Computed values

According to r2SCAN meta-GGA, a germanium vacancy (V_Ge) near the interface of SiO2 with (001)-oriented Si0.75Ge0.25 biaxially strained to match silicon (4.7 Å into the Si0.75Ge0.25 from interface 2, at a site bonded to 1 Ge + 3 Si) (remark: one site in one model; a nearby site is lower; a lower state of another sort isn't counted; the defect moves or rebonds away from this site; not converged with the cell's size; the same calculation in HSE06 missed its lab check) has a trap energy ET − EV for the 0/-1 transition, with respect to the Si0.75Ge0.25 valence band of 0.08 eV.